Simulation summary

| compound | symmetry | method | result |
|---|---|---|---|
| Ti2CH2 | P-3m1, #164 | r2SCAN+rVV10 | crystallographic density Dx 4.41 g/cm³; E_hull (compound itself excluded from the hull) -103 meV/atom; cohesive energy per atom 5.31 eV atom⁻¹; DOS at EF 0.16 per eV per atom |
| NbW3 | Fm-3m, #225 | DFT (r2SCAN) | crystallographic density Dx 16.40 g/cm³; E_hull (compound itself excluded from the hull) -7 meV/atom; cohesive energy per atom 7.65 eV atom⁻¹; DOS at EF 0.42 per eV per atom |
| L21 MnFe2P | - | DFT (r2SCAN) | crystallographic density Dx 7.68 g/cm³; E_hull (compound itself excluded from the hull) 303 meV/atom; cohesive energy per atom 4.08 eV atom⁻¹; DOS at EF 0.49 per eV per atom |
| LiPtH3 | Pm-3m, #221 | DFT (r2SCAN) | crystallographic density Dx 7.87 g/cm³; E_hull (compound itself excluded from the hull) 17 meV/atom; cohesive energy per atom 3.22 eV atom⁻¹; DOS at EF 0.10 per eV per atom |
| TlTaSe2 | P-6m2 | DFT (r2SCAN) | crystallographic density Dx 9.73 g/cm³; E_hull (compound itself excluded from the hull) -2 meV/atom; cohesive energy per atom 4.55 eV atom⁻¹; DOS at EF 0.40 per eV per atom |
| Pd2PtSe2Br2 | Immm, #71 | r2SCAN+rVV10 | crystallographic density Dx 7.30 g/cm³; E_hull (compound itself excluded from the hull) 17 meV/atom; cohesive energy per atom 3.71 eV atom⁻¹ |
| As4SeS4 | C2/c, #15 | DFT (r2SCAN) | crystallographic density Dx 3.32 g/cm³; E_hull (compound itself excluded from the hull) 33 meV/atom; cohesive energy per atom 3.00 eV atom⁻¹ |
| KOCN | Amm2 | DFT (r2SCAN) | crystallographic density Dx 1.73 g/cm³; cohesive energy per atom 5.08 eV atom⁻¹ |